First-principles data

r²SCAN predicts that ordered SrSe₀.₂₅S₀.₇₅ (space group No. 12) has a net magnetic moment μ of 0.0 μB per atom.
AFQMC on cohesion (against r2SCAN+rVV10) gives orthorhombic GeS (space group Pnma) a ΔE_coh (AFQMC − DFT) of -0.07 eV/atom.